Task: estimate the DFT-r2SCAN result for Hf3Ta2Ga3 [P63/mcm].
Answer: elastic shear modulus 98.7 GPa, Young modulus 244 GPa, Poisson's ratio 0.24, density ρ 12.6 g/cm^3, bulk modulus under hydrostatic loading 155 GPa and universal anisotropic index 0.12

Q: What does DFT-r2SCAN give for PtRhVNb [Pmmm, orthorhombic]?
A: The logarithmic volume derivative of the magnetic moment is 4.44 and the bulk modulus under hydrostatic loading is 224 GPa.

Q: What does DFT-r2SCAN give for MgGaMoO4 [Imma]?
A: The Curie–Weiss temperature is -831 K.

Task: estimate the r2SCAN+U shifted to the HSE06 gap result for La2NiTiO6 [P21/c].
Answer: long-wavelength index of refraction 2.19, clamped-ion dielectric permittivity ε(∞) 4.79, refractive index at a wavelength of 589 nm 2.25, Δn (long-wavelength limit) 0.023, 589 nm birefringence 0.024 and V$_d$ 29

Q: What does r2SCAN+rVV10 shifted to the HSE06 gap give for GaBa$_3$Sb$_3$ [Cmce, orthorhombic]?
A: The refractive index along the a axis at 589 nm is 3.45, the refractive index n$_b$ at 589 nm is 3.55 and the refractive index n$_c$ at 589 nm is 3.51.

Task: estimate the r2SCAN+rVV10 result for mixed-valence perovskite CsAuBr3.
Answer: elastic modulus c$_{11}$ 35.0 GPa, elastic modulus c$_{12}$ 21.3 GPa, elastic modulus c$_{13}$ 5.6 GPa, elastic modulus c$_{33}$ 41.1 GPa, elastic modulus c$_{44}$ 6.0 GPa and elastic modulus c$_{66}$ 10.4 GPa

Task: estimate the r2SCAN + spin-orbit coupling result for SnSrSe$_2$ [R$\bar{3}$m, rhombohedral].
Answer: spin-orbit-induced spin splitting in the valence band 0.00 meV, spin-splitting parameter α of the valence band 0.00 eV Å, spin-splitting energy ΔE (CB) 0.00 meV and conduction-band spin-splitting coefficient α 0.00 eV Å

Task: estimate the r2SCAN+U result for PdCuCsF$_5$ [Imma, orthorhombic].
Answer: per-atom electron population of the occupied Cs(5p) states 6.0, Cs 5p-band center vs. VBM (occupied states) -7.21 eV, per-atom electron population of the occupied Cu(3d) states 9.1, Cu 3d-band center vs. VBM (occupied states) -4.67 eV, per-atom electron population of the occupied Pd(4d) states 8.4 and Pd 4d-band center vs. VBM (occupied states) -2.00 eV

Q: What does DFT-r2SCAN give for PdLi$_4$SbO$_6$ [C2, monoclinic]?
A: The energy above the convex hull is 51 meV atom⁻¹, the cohesive energy (E$_{coh}$) is 4.21 eV per atom, the density ρ is 5.08 g/cm^3 and the spin-orbit-corrected formation energy per atom is -1.708 eV per atom.

Q: What does DFT-r2SCAN give for FeZrHfGe$_2$ [C2/m, monoclinic]?
A: The cell volume per atom is 17 Å³ per atom.

Task: estimate the r2SCAN+U result for CrCs$_2$H$_4$F$_{10}$ [P2$_1$/c, monoclinic].
Answer: per-atom electron population of the occupied F(2p) states 5.6 and F 2p-band center vs. VBM (occupied states) -2.89 eV

Task: estimate the r2SCAN+rVV10 result for BiTlRbCs [Imm2, orthorhombic].
Answer: imaginary dielectric function ε$_2$ (interband only) at 3 eV 9.2 and imaginary dielectric function ε$_2$ (interband only) at 5 eV 3.2

Task: estimate the DFT-r2SCAN result for Ba4GaNb3O12 [Im-3m].
Answer: R(450 nm) 13 %, R(550 nm) 10 %, R(633 nm) 6 % and R(650 nm) 5 %

Q: What does DFT-r2SCAN give for Ta$_2$Sr$_3$O$_2$N$_4$ [I4/mmm, tetragonal]?
A: The density of states at the Fermi energy including spin-orbit interaction is 0.11 per eV per atom.

Task: estimate the DFT-r2SCAN result for Sr6Ir5O15 [R32].
Answer: per-atom electron population of the occupied Ir(5d) states 6.9, Ir 5d-band center vs. VBM (occupied states) -3.64 eV, per-atom electron population of the occupied O(2p) states 5.0 and O 2p-band center vs. VBM (occupied states) -4.44 eV

Task: estimate the DFT-r2SCAN result for Co$_{12}$Mg$_2$P$_7$ [P$\bar{6}$, hexagonal].
Answer: imaginary dielectric function ε$_2$ (interband only) at 3 eV 14 and imaginary dielectric function ε$_2$ (interband only) at 5 eV 7.4

Q: What does DFT-HSE06 give for Bi$_2$RbCs$_2$Cl$_9$ [P321, trigonal]?
A: The computed minimum direct energy gap is 3.93 eV, the computed E$_{gap}$ with SO coupling is 2.82 eV and the computed SOC-corrected minimum direct gap is 2.97 eV.

Q: What does DFT-r2SCAN give for MoNb$_2$Ta [F$\bar{4}$3m, cubic]?
A: The average Ta Bader charge is 0.14 e, the average Nb Bader charge is 0.28 e and the average Mo Bader charge is -0.70 e.

Q: What does DFT-r2SCAN give for YSc3Hf2N6 [C2/m]?
A: The cell volume per atom is 12 Å³ per atom.

Q: What does DFT-r2SCAN give for GaAu$_8$Cu$_6$ [R$\bar{3}$, rhombohedral]?
A: The CIELAB lightness L* is 85, the CIELAB a* is 4, the b* coordinate in CIELAB colour space is 9 and the CIELAB chroma C* is 10.

Task: estimate the r2SCAN + spin-orbit coupling result for BaInCrF6 [P3m1].
Answer: magnetocrystalline anisotropy coefficient 0.056 MJ/m³, E$_{MCA}$ 0.047 meV per magnetic atom and spin magnetisation 0.26 T

Q: What does DFT-r2SCAN give for PtRuSc$_2$ [P4/mmm, tetragonal]?
A: The avg. Bader vol. (Sc) is 10.0 Å3, the avg. Bader vol. (Ru) is 22.8 Å3 and the avg. Bader vol. (Pt) is 24.7 Å3.

Q: What does r2SCAN + spin-orbit coupling give for CuSn2TeS3 [R-3m]?
A: The spin-orbit-induced spin splitting in the valence band is 0.00 meV, the spin-splitting parameter α of the valence band is 0.00 eV Å, the spin-splitting energy ΔE (CB) is 0.00 meV and the conduction-band spin-splitting coefficient α is 0.00 eV Å.

Task: estimate the r2SCAN+rVV10 result for C$_{10}$H$_{20}$CdN$_{10}$O$_{10}$ [P$\bar{1}$, triclinic].
Answer: computed bandgap energy 3.6 eV

Task: estimate the DFT-r2SCAN result for NiRhZnSn [F-43m].
Answer: imaginary dielectric function ε$_2$ (interband only) at 0.5 eV 23, imaginary dielectric function ε$_2$ (interband only) at 0.75 eV 8.1, imaginary dielectric function ε$_2$ (interband only) at 1 eV 7.5, imaginary dielectric function ε$_2$ (interband only) at 1.25 eV 8.6, imaginary dielectric function ε$_2$ (interband only) at 1.5 eV 10 and imaginary dielectric function ε$_2$ (interband only) at 2 eV 10

Q: What does DFT-r2SCAN give for V4Ga2C [Fd-3m]?
A: The per-atom electron population of the occupied C(2p) states is 3.3 and the E$_F$-referenced center of mass of the occupied C 2p partial DOS is -3.89 eV.

Task: estimate the DFT-r2SCAN result for Au$_5$Y$_4$Ca [P4/mmm, tetragonal].
Answer: computed E$_{gap}$ with SO coupling 0.00 eV

Q: What does r2SCAN+U give for VSn$_2$BaF$_8$ [P$\bar{1}$, triclinic]?
A: The computed hydrostatic deformation potential of the lowest direct gap (dE/d ln V) is 1.52 eV, the logarithmic volume derivative of the magnetic moment is 0.00 and the bulk modulus under hydrostatic loading is 30.1 GPa.

Q: What does DFT-r2SCAN give for Zr5Ru4Pt [P4/mmm]?
A: The interband ε$_2$ averaged over 800–2500 nm is 36.

Task: estimate the r2SCAN+rVV10 result for PtCs$_2$Cl$_4$ [P4/mmm, tetragonal].
Answer: electron DOS effective mass 2.0 m0, N$_c$ at 300 K 7.1e+19 cm^-3, energy separation between the two lowest conduction bands 2.68 eV, m$_h$* 16 m0, hole density-of-states effective mass 17 m0 and N$_V$ (300 K) 1.8e+21 cm^-3

Task: estimate the DFT-r2SCAN result for double perovskite CdSr$_2$TeO$_6$.
Answer: average Sr Bader charge 1.64 e, average Cd Bader charge 1.36 e, average Te Bader charge 3.40 e and average O Bader charge -1.34 e

Task: estimate the DFT-r2SCAN result for Rh$_6$LaAs$_4$ [P$\bar{6}$m2, hexagonal].
Answer: La-site V$_{zz}$ -4.06 ×10²¹ V/m², asymmetry parameter η of the La EFG tensor 0.00, absolute value of eQV_zz/h at the lanthanum nucleus 20.2 MHz and highest-frequency La NQR line 4.34 MHz